Calculated properties

Compound; Space group; Functional; Computed band gap [eV]
Al4C2SeS; R3m; HSE06 hybrid DFT; 3.29